Computed values

Cd₂Sn₃O₈ (space group C2/m) by RS-DDH -> calculated electronic band gap 3.37 eV